Simulation summary

| Crystal | Symmetry | System | Functional | Remark | Result |
|---|---|---|---|---|---|
| a-Si3N4 with 4.3 NH2/nm² and 4.3 NH/nm² | - | HfCl4 adsorbed on a full inhibitor layer of acetic acid (bound by AcOH + NH2* → C2H3O2* + NH3; 4.3 per nm²), 1.16 nm² surface unit cell, gas-phase pressure of 10 Pa | transition-state theory on HSE06-D3(BJ)//r²SCAN+rVV10 | not checked against measurements; one patch of a glass that a learned potential made; the slab has a lower form; with estimated vibrations | log10 of the equilibrium fractional coverage by the intact molecule, ignoring reactions (250 °C) 0.0 |
| a-SiCN:H with 39 at.% H (modeled as Si36N22C28H54) | - | reaction Si-CH3 + HCl → Si-Cl + CH4 of one molecule with one Si-CH3 bond, at one typical 1.87 Å bond of the attacked SiC4 unit, leaving-group C attached to 3 H and 1 Si, its other bonds at 111°, 111° and 112° to this one | r²SCAN+rVV10 | this method missed its lab check on reaction energies; the glass is a bond-switching model | free energy of reaction (each gas at 1 bar, with the by-product removed to the gas, 25 °C) -1.24 eV; free energy of reaction (each gas at 1 bar, with the by-product removed to the gas, 400 °C) -1.21 eV; free energy of reaction (each gas at 1 bar, with the by-product removed to the gas, 900 °C) -1.15 eV |
| polar orthorhombic (Pca21) Hf0.5Zr0.5O2 with La on 6.25% of the cation sites and compensating vacancies on 1.56% of the O sites | - | (111) film at -3% biaxial strain, one quasi-random Hf15Zr15La2O63 cell, lowest unconstrained path found for polarization reversal in 32 formula units | r²SCAN+rVV10 | not checked against measurements | switching barrier 27.3 meV per formula unit |
| vacancy-compensated Sr-doped Pca2₁ ZrO2, Sr on 3.12% of cation sites and vacancies on 1.56% of O sites | - | (001) film, 0% biaxial strain, Zr31SrO63 SQS cell, single domain, axis 1 = long axis, axis 3 ∥ P (fluorite reference) | r²SCAN+rVV10 | not checked against measurements | elastic constant C44 84 GPa; elastic constant C55 81 GPa; elastic constant C66 113 GPa |
| amorphous GaZnO_x (Ga/Zn = 1/1) | - | Zn atom (neighbours O at 1.90, 1.91, 1.91 and 2.35 Å; nearest metal Ga at 2.87 Å; 2.34 Å from the defect) at interstitial H (charge +1; as a hydroxyl; nearest metals Zn at 2.3 Å, Zn at 2.4 Å, Zn at 2.5 Å, Zn at 2.8 Å and Zn at 3.2 Å) | DFT (r2SCAN) | such values missed their lab check; a learned potential made the glass | quadrupole coupling C_Q of ⁶⁷Zn 42.0 MHz; field-gradient asymmetry η 0.22 |
| substitutional F on the O site in amorphous In-Ga-O (In:Ga = 1:1) | - | defect charge +1, fluoride anion with one Ga–F bond of 1.99 Å and two In–F bonds of 2.31 and 2.34 Å | DFT (r2SCAN) | a learned potential made the glass | highest harmonic wavenumber of the defect's atoms, with the host held 339 cm-1; Bader charge of that F -0.79 e |
| GaN | - | Pb_{Ga} defect, lowest-energy structure taken separately for each charge | DFT (r2SCAN) | not checked against measurements | lowest principal value of the elastic dipole (positive if it expands the crystal) (charge -1, Fermi level at the valence band top) 21.0 eV; middle principal value of the elastic dipole (positive if it expands the crystal) (charge -1, Fermi level at the valence band top) 21.0 eV; highest principal value of the elastic dipole (positive if it expands the crystal) (charge -1, Fermi level at the valence band top) 27.4 eV |
| AlN | P6_3mc, no. 186 | B4 phase, fixed isotropic pressure 4 GPa, tensile axis [2-1-10], all other stresses relaxed, hydrostatic state as the reference for stress and strain | DFT (r2SCAN) | - | lowest phonon frequency (over a small supercell's wavevectors without the translations, negative if imaginary, at 15% tensile strain) 5.28 THz |
| CH3NCHC(CH2)OH* ⟶ CH3NCHC(CH2)O* + H* at the Ni-terminated (100) facet of δ-phase Ni2Si (lattice constants b < a < c) | - | - | harmonic transition-state theory on r²SCAN+rVV10//rev-vdW-DF2 | the same calculation in rev-vdW-DF2 missed its lab check on barriers | log10 of the forward rate constant in s⁻¹ (200 °C) 3.9; log10 of the forward rate constant in s⁻¹ (300 °C) 5.4; log10 of the forward rate constant in s⁻¹ (400 °C) 6.4; log10 of the backward rate constant in s⁻¹ (300 °C, per site at unit coverages) 1.6; log10 of the reaction probability per collision from the gas (300 °C) 0.0 |
| ordered Hf0.5Zr0.5O2 | Pc, no. 7 | V_{O}–H_{i} complex, polar orthorhombic phase, Hf and Zr in alternate (001) planes, charge -2, spin 1/2, on the O site with 1 Hf and 2 Zr at a mean 2.11 Å, about C1 symmetry, nucleus: Zr with 1 H at 2.10 Å and 6 O at 2.10 to 2.75 Å, 3.17 Å from the atom with the most spin | DD-PBE0 on HSE06 geometries | hardly checked against measurements for such a metal; the orbital term is left out, and may be large; the isotropic part lacks core polarization | axial ⁹¹Zr hyperfine coupling b (A∥ = a + 2b) -9.35 MHz |
| amorphous MoO3 with an OH density of 4.1 nm⁻², as a model of native Mo oxide | - | reaction Mo(NMe2)4 → Mo(NMe2)3* + NMe2* (with one of the surface's O pulled off it and onto the Mo; Mo(NMe2)4 = tetrakis(dimethylamido)molybdenum), surface cell area 1.46 nm² | rev-vdW-DF2//r²SCAN+rVV10 | r2SCAN+rVV10 missed its lab check on barriers; from a constrained structure, not a true saddle; its electronic state is in doubt; one patch of a glass that a learned potential made | activation barrier (from the adsorbed state) 2.01 eV; transition-state energy (relative to the separated reactants) -1.15 eV |
| Si substituting for Co at the Σ9 (221)[1-10] symmetric tilt grain boundary in fluorite CoSi2 | - | number of solute atoms per unit GB area = 2.36 nm⁻² | PBEsol + Landauer transport | the same calculation in r2SCAN missed its lab check on pure metals' clean boundaries; may not be converged | specific resistance added to the clean boundary's 0.31 fΩ m²; specific resistance 2.21 fΩ m²; mean electron reflection probability 64.4 %; Landauer conductance per area 0.2918 ×10¹⁵ S/m² |